DFT results

Compound  Symmetry  System  Method  Remark  Result
β-gallium oxide  C2/m  substitutional Tc impurity at the Ga site, Ga site in a shell of 4 O, mean radius 1.84 Å, charge states +3 and +2 with net moments of 1 μB and 2 μB respectively, the +2 state being metastable  DD-r2SCAN  the host also self-traps holes; such values missed their lab check  vertical emission energy for recombination of a valence band hole with the defect in charge state +2 0.32 eV; vertical valence-band-to-defect transition energy, initial charge +3 2.66 eV
monoclinic HfO2  P21/c  Ni on Hf's site, net spin 2 μB at charge 0 and 1 μB at charge -1  HISS  the spin is unsure; a lower electronic state was found; the host also self-traps holes; such values missed their lab check  vertical emission energy for recombination of a valence band hole with the defect in charge state -1 0.14 eV; vertical valence-band-to-defect transition energy, initial charge 0 3.05 eV
α-Al2O3  R-3c  Os on Al's site, net spin 2 μB at charge +1 and 1 μB at charge 0  DD-r2SCAN  such values missed their lab check  E_em for electron capture at q = +1 (vertical, if radiative) 4.54 eV; vertical photoionization energy for electron emission from charge state 0 6.75 eV; vertical emission energy for recombination of a valence band hole with the defect in charge state 0 3.40 eV; vertical valence-band-to-defect transition energy, initial charge +1 5.61 eV
cubic indium(III) oxide  -  Bi substituting for In (BiIn), on the In site with 6 O neighbours at a mean 2.19 Å, net spin 1 μB at charge +1 and 0 μB at charge 0  HISS  the host also self-traps holes; such values missed their lab check  vertical emission energy for recombination of a valence band hole with the defect in charge state 0 1.24 eV; vertical valence-band-to-defect transition energy, initial charge +1 3.07 eV
wurtzite aluminum nitride  -  Hg substituting for Al (HgAl), net spin 1 μB at charge 0 and 0 μB at charge -1  r2SCAN  such energies were too low in their lab check  E_em for electron capture at q = 0 (vertical, if radiative) 3.54 eV; vertical photoionization energy for electron emission from charge state -1 4.53 eV; vertical emission energy for recombination of a valence band hole with the defect in charge state -1 0.37 eV; vertical valence-band-to-defect transition energy, initial charge 0 1.36 eV
sinoite (disilicon dinitride oxide)  -  Si vacancy defect (VSi), net spin 1 μB at charge -1 and 0 μB at charge -2, in a metastable form at charge -2  DD-r2SCAN  one charge is never the lowest (negative U); such values missed their lab check  E_em for electron capture at q = -1 (vertical, if radiative) 3.32 eV; vertical photoionization energy for electron emission from charge state -2 5.73 eV; vertical emission energy for recombination of a valence band hole with the defect in charge state -2 2.31 eV; vertical valence-band-to-defect transition energy, initial charge -1 4.72 eV
sphalerite zinc selenide  -  Ni substituting for Zn (NiZn), net spin 2 μB at charge 0 and 1 μB at charge -1  DD-r2SCAN  such values missed their lab check  E_em for electron capture at q = 0 (vertical, if radiative) 0.43 eV; vertical photoionization energy for electron emission from charge state -1 0.85 eV; vertical emission energy for recombination of a valence band hole with the defect in charge state -1 1.96 eV; vertical valence-band-to-defect transition energy, initial charge 0 2.38 eV
baddeleyite (zirconium dioxide)  -  Rh substituting for Zr (RhZr), net spin 1 μB at charge 0 and 0 μB at charge -1  r2SCAN  such energies were too low in their lab check  E_em for electron capture at q = 0 (vertical, if radiative) 2.05 eV; vertical photoionization energy for electron emission from charge state -1 3.51 eV
4H-SiC  P63mc  interstitial Au, net spin 0 μB at charge +1 and 1 μB at charge 0, in a metastable form at charge +1  HSE06  one charge is never the lowest (negative U); such energies were too low in their lab check  E_em for electron capture at q = +1 (vertical, if radiative) 0.43 eV; vertical photoionization energy for electron emission from charge state 0 1.82 eV; vertical emission energy for recombination of a valence band hole with the defect in charge state 0 1.32 eV; vertical valence-band-to-defect transition energy, initial charge +1 2.71 eV
beta-silicon nitride  #176  Si vacancy defect (VSi), net spin 1 μB at charge -3 and 0 μB at charge -4  HISS  an unsure charge correction; such values missed their lab check  E_em for electron capture at q = -3 (vertical, if radiative) 1.78 eV; vertical photoionization energy for electron emission from charge state -4 3.65 eV; vertical emission energy for recombination of a valence band hole with the defect in charge state -4 2.97 eV; vertical valence-band-to-defect transition energy, initial charge -3 4.85 eV
wurtzite gallium nitride  #186  F interstitial (Fᵢ), net spin 1 μB at charge 0 and 0 μB at charge -1  DD-r2SCAN  one charge is never the lowest (negative U); such values missed their lab check  E_em for electron capture at q = 0 (vertical, if radiative) 0.74 eV; vertical valence-band-to-defect transition energy, initial charge 0 2.96 eV
silicon-I  -  complex of the C interstitial and S on a lattice site (Cᵢ–S_Si), net spin 1 μB at charge +1 and 0 μB at charge 0  r2SCAN  the same atoms are lower as another defect; one charge would lose its carrier to a band; such energies were too low in their lab check  E_em for electron capture at q = +1 (vertical, if radiative) 0.71 eV; vertical valence-band-to-defect transition energy, initial charge +1 0.07 eV
wurtzite ZnO  P63mc  Mn on Zn's site, net spin 3 μB at charge +2 and 4 μB at charge +1  HISS  such values missed their lab check  E_em for electron capture at q = +2 (vertical, if radiative) 1.80 eV; vertical valence-band-to-defect transition energy, initial charge +2 1.66 eV
alpha-quartz silica  -  As substituting for O (AsO), net spin 1 μB at charge 0 and 0 μB at charge -1  HSE06  a lower state was found; such energies were too low in their lab check  E_em for electron capture at q = 0 (vertical, if radiative) 1.70 eV; vertical photoionization energy for electron emission from charge state -1 3.65 eV; vertical emission energy for recombination of a valence band hole with the defect in charge state -1 4.18 eV; vertical valence-band-to-defect transition energy, initial charge 0 6.12 eV
diamond-cubic germanium  #227  Ir on a lattice site (IrGe), net spin 0 μB at charge +1 and 1 μB at charge 0  DD-r2SCAN  such values missed their lab check  E_em for electron capture at q = +1 (vertical, if radiative) 0.40 eV; vertical photoionization energy for electron emission from charge state 0 0.50 eV; vertical emission energy for recombination of a valence band hole with the defect in charge state 0 0.20 eV; vertical valence-band-to-defect transition energy, initial charge +1 0.31 eV
cubic diamond (carbon)  -  Cu on a lattice site (CuC), net spin 2 μB at charge -1 and 1 μB at charge -2  DD-r2SCAN  such values missed their lab check  E_em for electron capture at q = -1 (vertical, if radiative) 1.26 eV; vertical photoionization energy for electron emission from charge state -2 1.58 eV; vertical emission energy for recombination of a valence band hole with the defect in charge state -2 4.01 eV; vertical valence-band-to-defect transition energy, initial charge -1 4.32 eV